First-principles data

Calculations on LiCdBr$_3$ (C2/m, #12) with optB88-vdW yield a calculated minimum direct band gap of 2.563 eV.
Calculations on LiBrF$_6$ (R$\bar{3}$m, #166) with DFT (PBEsol) yield a calculated minimum direct band gap of 3.738 eV.
Calculations on C$_{20}$H$_8$F$_2$Mn$_2$O$_8$S$_2$ (P$\bar{1}$, #2) with DFT (LDA) yield a calculated minimum direct band gap of 2.016 eV.
With DFT (r2SCAN), we obtain for LiAlSiS4 (I-4) a calculated minimum direct band gap of 4.078 eV.
With DD-RSH-CAM, we obtain for BaSiSe$_3$ (C2/m, #12) a calculated minimum direct band gap of 3.860 eV.
With HSE06+D3, we obtain for SeOH$_2$ (Pca2$_1$, #29) (at 6 GPa) a calculated minimum direct band gap of 3.045 eV.
Calculations on Sb$_2$Si$_3$S$_9$ (P6$_3$/m, #176) (-1% biaxial strain in the (0001) plane) with HSE06+D3(BJ) yield a calculated minimum direct band gap of 2.868 eV.
Calculations on Sn$_2$CdO$_3$ (Pmn2$_1$, #31) (on the lattice of Sn2MgO3) with DFT (LDA) yield a calculated minimum direct band gap of 0.737 eV.